Computed values

Measurements on CaI2 (CdI2 type, P-3m1) find a formation enthalpy of -127.8 kcal/mol, or -1.847 eV/atom (298 K). Within DFT-r2SCAN, CaI2 (Pbcn) is found to have an enthalpy of formation of -1.83 eV atom⁻¹.